Calculated properties

SiH3OH(ads) → SiH2OH(ads) + H(ads) on the W(110) surface by RPBE//rev-vdW-DF2 (remark: not checked against measurements) -> reaction energy (each species adsorbed separately) -0.36 eV
ligand redistribution WF6(g) + AlH3(g) → WHF5(g) + AlH2F(g) by transition-state theory with Eckart tunneling on CCSD(T)//ωB97X-D3(BJ) (remark: not checked against measurements; overstated, as the saddle lies below the reactants; the pair may be trapped as a complex; its basis overbinds saddles with such heavy atoms, so the barrier is probably too low) -> log10 of the rate constant in cm³ molecule⁻¹ s⁻¹ (100 °C, high-pressure limit) -12.9, log10 of the rate constant in cm³ molecule⁻¹ s⁻¹ (200 °C, high-pressure limit) -12.7, log10 of the rate constant in cm³ molecule⁻¹ s⁻¹ (300 °C, high-pressure limit) -12.6, log10 of the rate constant in cm³ molecule⁻¹ s⁻¹ (400 °C, high-pressure limit) -12.5
NH3 adsorbed on Ru(0001) precovered with 1.3 dmbd per nm², 1.59 nm² cell, dmbd: 2,3-dimethylbutadiene by optB88-vdW//rev-vdW-DF2 (remark: the same calculation in rev-vdW-DF2 missed its lab check on clean surfaces) -> adsorption energy (negative if bound) -0.91 eV
Co at the Σ5 (001) twist grain boundary in fcc Rh, one solute atom per 0.72 nm² by DFT (r2SCAN) (remark: this method missed its lab check) -> segregation energy from a substitutional site in bulk Rh (negative if bound) (most stable site) -0.15 eV
cubic OsAl (space group Pm-3m), N(i), under 1 bar each of NH3 and H2, if no compound forms by r2SCAN+rVV10 on rescaled r2SCAN geometries (remark: not checked against measurements) -> log10 of the solubility in N atoms per host atom (100 °C) -19.9, log10 of the solubility in N atoms per host atom (400 °C) -10.4, log10 of the solubility in N atoms per host atom (800 °C) -5.9
threefold-coordinated Si with back bonds to one Ge, one O and one Si near the interface of HfO2/SiO2 on Si-strained Si0.5Ge0.5(001), 0.7 Å into the Si0.5Ge0.5 from interface 1, the upper (001) face of Si0.5Ge0.5 against SiO2, total charge 0, reaction: Si• + HF → Si-F + H by HSE06 + transition-state theory with a kT/h prefactor (remark: one path at one site in one model; the released atom ends up bonded, not free; an end point may not be fully relaxed; not checked against measurements) -> log10 of the zero-point-corrected forward rate per second (at 125 °C) 1.3, log10 of the zero-point-corrected forward rate per second (at 400 °C) 6.3, log10 of the zero-point-corrected reverse rate per second (at 125 °C) -8.1, log10 of the zero-point-corrected reverse rate per second (at 400 °C) 0.7
Y-doped antipolar orthorhombic Pbca ZrO2 with 6.25% Y on the cation sites and 1.56% charge-compensating O vacancies on the O sites, clamped to the polar phase's (001) plane at +3% biaxial strain, in its own lowest orientation, one quasi-random Zr30Y2O63 cell by HSE06 on r2SCAN+rVV10 geometries (remark: not checked against measurements) -> highest filled level relative to the polar Pca21 film's (aligned at the anions) -0.02 eV, lowest empty level relative to the polar Pca21 film's (aligned at the anions) 0.09 eV
amorphous In-Ga-Zn-O (In:Ga:Zn = 1:2:1), Zn atom (bonded to 4 O at 1.89 to 2.10 Å), defect-free, quenched sample 2 by DFT (r2SCAN) (remark: such values missed their lab check; a learned potential made the glass) -> quadrupole coupling C_Q of ⁶⁷Zn 22.6 MHz, field-gradient asymmetry η 0.83
a-SiO2 with a surface OH coverage of 4.1 per nm², reaction O-[C6H15Si]* + MoO2Cl2 → O-MoOCl2(O[C6H15Si])* at a full inhibitor layer of butyl(dimethylamino)dimethylsilane (bound by SiMe2(nBu)(NMe2) + H* → SiC6H15* + C2H7N; 2.1 per nm²), less one molecule per cell,, 1.45 nm² cell, gas at 10 Pa by transition-state theory on ωB97M-V//r2SCAN+rVV10 (remark: not checked against measurements; an unconfirmed saddle; one patch of a glass that a learned potential made; the slab has a lower form; with estimated vibrations) -> log10 of the rate constant of the reaction from the adsorbed state in s⁻¹ (400 °C) 0.7
an O vacancy near the interface of orthorhombic Hf0.5Zr0.5O2(100) on amorphous SiO2, 1.8 Å into the orthorhombic Hf0.5Zr0.5O2 from interface 1, at a site bonded to 2 Hf + 1 Zr by hybrid DFT (HSE06) (remark: one site in one model; one charge is only metastable; the defect moves or rebonds away from this site; this method missed its lab check; includes rebonding) -> vertical level above valence band of orthorhombic Hf0.5Zr0.5O2 (charge +1 to +2) 3.09 eV, mass-weighted displacement ΔQ between the charge states (+2/+1) 9.2 amu^½ Å
reaction PH* → H* + P* on Ni/Si-terminated NiSi(010) (axes b < a < c) by optB88-vdW//rev-vdW-DF2 (remark: the same calculation in rev-vdW-DF2 missed its lab check) -> activation barrier from the adsorbed reactant 0.17 eV
bare TiN(100), reaction [C2H5O]* + MoO2Cl2 → Cl* + [C2H5O]MoO2Cl at a full inhibitor layer of ethanol (bound by EtOH → C2H5O* + ½ H2; 6.7 per nm²), 1.78 nm² cell, gas at 10 Pa by transition-state theory on r2SCAN+rVV10 (remark: not checked against measurements; its electronic state is in doubt; the adsorbed precursor is ionized, so this holds only at about one per cell; with estimated vibrations) -> Arrhenius activation energy of the reaction from the adsorbed state (400 °C) 1.35 eV, log10 of the prefactor of the reaction from the adsorbed state in s⁻¹ (400 °C) 10.5, log10 of the rate constant of the reaction from the adsorbed state in s⁻¹ (400 °C) 0.5
the aqueous oxidation of the Si-H bond of Si(OSiH3)(SiH3)2-H (a cluster model of silicon's native oxide) by H2O2, 3 further explicit waters, etchant at 1 mol/L, multistep oxidation by ωB97M-V/SMD//B3LYP-D4 (remark: this method missed its lab check; in ωB97M-V/SMD it lies below a neighboring minimum, so is no barrier from that side) -> Gibbs energy of the first transition state relative to the separated reactants (Si-O forms and 2 H transfers, 25 °C) 73.9 kJ/mol
bixbyite In2O3, S(O), charge +3, spin 1/2, about C1 symmetry, nucleus: In with 6 O at 2.11 to 2.22 Å, 4.84 Å from the atom with the most spin by r2SCAN on HSE06 geometries (remark: this charge is never the stable one) -> quadrupole coupling eQVzz/h of ¹¹⁵In -102 MHz, net spin on the atom (in its Voronoi cell) 0.001 electrons
isolated neutral Sr–Ag diatomic system, lowest electronic state found, head-on collision, by centre-of-mass energy by scalar-relativistic Hartree-Fock (remark: not checked against measurements) -> distance of closest approach (at 1 eV) 2.420 Å, distance of closest approach (at 3 eV) 2.138 Å, distance of closest approach (at 10 eV) 1.776 Å, distance of closest approach (at 30 eV) 1.468 Å, distance of closest approach (at 100 eV) 1.163 Å, distance of closest approach (at 300 eV) 0.920 Å
aqueous half-reaction [Co(C2H4NO2)(H2O)4]²⁺ + e⁻ ⇌ [Co(C2H4NO2)(H2O)4]⁺, ligand, in any protonation state: glycinate by r2SCAN-D4/SMD//B3LYP-D4 with no outer waters and a literature proton hydration energy (remark: the same calculation in ωB97M-V/SMD missed its lab check; the method's mean absolute error on like measurements is 0.26 V) -> standard reduction potential vs SHE 0.97 V